Computed values

| Compound | Case | Theory | Core-electron binding energy (CEBE) measured from the Fermi level [eV] |
|---|---|---|---|
| FeB-type hafnium monosilicide | inner-shell 2p3/2 electrons of Si atoms | hybrid DFT (HSE06) | 99.23 |